Calculated properties

Crystal; Symmetry; Case; Theory; Remark; Result; expt.
RuCoNi2; R-3m; (11-20) surface, film thickness 6.3 Å; r2SCAN; -; WF 4.41 eV; -
Ta5Mo4; I4/mmm; (100) surface, film thickness 4.8 Å; HSE06; -; density of electronic states g(E) within roughly 0.2 eV on either side of the Fermi level 0.652 states/eV per atom; -
gray arsenic; -; freestanding sheet, 4 monolayers; r²SCAN+D3(BJ); -; energy of cleavage 0.53 J m-2; -
BaI4; P-1; (100) surface, 23.0 Å film; r2SCAN; -; "mean nearest-neighbor separation 3.139 Å; film thickness (nucleus to nucleus) 22.34 Å; minimum interatomic distance 2.902 Å"; -
CaPd2Sn; P63/mmc; neutral native Ca interstitial, 32-atom supercell, referenced to the pure elements; PET-OMat-S (machine-learned potential); -; defect formation enthalpy ΔHf 0.26 eV; -
monoclinic gallium(II) telluride; C2/m; Hg atom occupying a Ga lattice site (site 1 of 3), 1/18 substitution; r²SCAN+D3(BJ); -; "lattice parameter a 17.49 Å; cell length b 4.112 Å; c lattice constant 10.62 Å; doped-site bond distance d_avg, averaged over the 4 nearest neighbours 2.788 Å; volumetric strain based on volume per atom -0.158 %"; -
beta-digallium triselenide; -; In atom occupying a Ga lattice site (site 2 of 2), 1/12 substitution; r2SCAN; -; energy of substitution 0.10 eV; -
Y5BSe4; I4/m; neutral Y vacancy (next to 2 B and 4 Se), 40-atom cell, from the pure elements; r2SCAN; -; defect formation enthalpy ΔHf 3.03 eV; -
Sn4Se3SC4N4F4; Pm; -; r²SCAN+rVV10; -; electron effective mass m* 1.65 m_0; -
Ti2W; I4/mmm; (110) surface, film thickness 11.3 Å; SevenNet-l3i5 (machine-learned potential); -; specific surface energy 1.82 J m-2; -
Pt3Ag; P-6m2; -; r2SCAN; -; "lattice parameter a 2.759 Å; c lattice constant 9.519 Å"; -
Fr5Br4I; Immm; (100) surface, film thickness 7.9 Å; TASK; doubtful: the result may have an error that comes from the set-up or the analysis; calculated Eg 5.31 eV; -
In3Ga2P5; I-4m2; (100) surface, 4.0 Å film; r2SCAN; -; ionization potential 5.52 eV; -
Hf2Ti2VSe10; -; freestanding sheet; LDA; -; WF 5.56 eV; -
Ga2Al2TeSe5; P1; -; PET-OMat-S (machine-learned potential); -; ΔEf -0.65 eV/atom; -
MgSc2MoO6; R3; neutral Mo vacancy, 40-atom cell, from the pure elements; TM; doubtful: it includes the strain energy of another functional's geometry; defect formation enthalpy ΔHf 1.32 eV; -
CaRh2B2; Fddd; neutral Ca antisite on the Rh site, 30-atom supercell, referenced to the pure elements; r2SCAN; -; defect formation enthalpy ΔHf 4.68 eV; -
CdMnBr4; R-3m; -; HSE06; -; "calculated largest eigenvalue gap in the neighborhood of the Fermi level 3.888 eV; calculated energy gap between occupied and unoccupied states 3.888 eV; maximum local spin moment 4.575 Bohr magnetons"; -
15R-carborundum; -; Ru atom occupying a Si lattice site (site 2 of 5), 1/20 substitution; HSE06; doubtful: it includes the strain energy of another functional's geometry; energy of substitution 3.92 eV; -
HfTa4Ti3Si4; Amm2; -; PBEsol; -; V/N 15.8 Å³/atom; -
HfNb2Ge; Cmcm; -; PET-OMat-S (machine-learned potential); without LO-TO splitting; ω_max(Γ) 263 cm⁻¹; -
hexagonal lanthanum(III) oxide; -; (10-11) surface, film thickness 8.9 Å; PBEsol; -; CBM depth below vacuum 0.97 eV; La2O3 (P-3m1): electron affinity = 1.9 eV
SrYCuS3; Cmcm; Cd atom occupying an Y lattice site, 1/6 substitution; vdW-DF3-opt1; doubtful: it includes the strain energy of another functional's geometry; energy of substitution 5.38 eV; -
Ti2Nb2MoNi; P4mm; -; r²SCAN+rVV10; -; "density of electronic states g(E) within roughly 0.4 eV on either side of the Fermi level 1.016 states/eV per atom; alloy formation enthalpy from the P4/mmm parent compounds Ti4MoNi and Nb4MoNi -22.30 meV atom⁻¹"; -